Computed values

Crystal	Case	Functional	Remark	Common logarithm of the net per-site reaction rate in s⁻¹ at 150 °C, competition from other reactions ignored	Common logarithm of the net per-site reaction rate in s⁻¹ at 250 °C, competition from other reactions ignored	Common logarithm of the net per-site reaction rate in s⁻¹ at 350 °C, competition from other reactions ignored
amorphous SiO2 surface bearing 4.1 OH groups per nm²	reaction O-H* + TiCl4 → O-TiCl3* + HCl at a full inhibitor layer of bis(dimethylamino)dimethylsilane (bound by SiMe2(NMe2)2 + H* → SiC4H12N* + C2H7N; 2.1 per nm²), in-plane cell area 1.45 nm², pressure of the gas 10 Pa	transition-state theory on HSE06-D3(BJ)//r2SCAN+rVV10	not checked against measurements; one patch of a glass that a learned potential made; the slab has a lower form; with estimated vibrations	0.0	-0.1	-0.1
amorphous Si3N4 with surface densities of 4.3 NH2 and 4.3 NH per nm²	reaction [C5H7O2]* + Ru(PhEt)(Et-chd) → [C5H7O2]Ru(PhEt)* + Et-chd (Ru(PhEt)(Et-chd) = (1-ethyl-1,4-cyclohexadiene)(ethylbenzene)ruthenium) at a full inhibitor layer of acetylacetone (enol) (bound by Hacac + NH2* → C5H7O2* + NH3; 3.4 per nm²), in-plane cell area 1.16 nm², pressure of the gas 10 Pa	transition-state theory on rev-vdW-DF2//r2SCAN+rVV10	not checked against measurements; crowded by its periodic images; from a constrained structure, not a true saddle; its edge-sharing tetrahedra may be unusually reactive; one patch of a glass that a learned potential made; the products lie above the transition state; the slab has a lower form; with estimated vibrations	-25.8	-20.8	-17.5
amorphous HfO2 surface bearing 6.7 OH groups per nm²	reaction O-H* + Hf(MeCp)2Me(OMe) → O-Hf(MeCp)2(OMe)* + CH4 (Hf(MeCp)2Me(OMe) = methoxo(methyl)bis(methylcyclopentadienyl)hafnium) at a full inhibitor layer of butanethiol (bound by BuSH + OH* → C4H9S* + H2O; 3.3 per nm²), less one molecule per cell,, in-plane cell area 1.19 nm², pressure of the gas 10 Pa	transition-state theory on HSE06-D3(BJ)//r2SCAN+rVV10	not checked against measurements; one patch of a glass that a learned potential made; with estimated vibrations	-0.5	-1.4	-2.1
bare W(110) slab	reaction [C5H4N]* + Ru(tmm)(CO)3 → [C5H4N]Ru(tmm)(CO)2* + CO (Ru(tmm)(CO)3 = tricarbonyl(trimethylenemethane)ruthenium) at a full inhibitor layer of pyridine (bound by pyridine → C5H4N* + ½ H2; 4.7 per nm²), less one molecule per cell,, in-plane cell area 1.48 nm², pressure of the gas 10 Pa	transition-state theory on rev-vdW-DF2//r2SCAN+rVV10	not checked against measurements; a structure isn't fully relaxed; an upper limit; from a constrained structure, not a true saddle; the final products' energy is unknown; the true top may be higher; with estimated vibrations	-9.7	-8.5	-7.6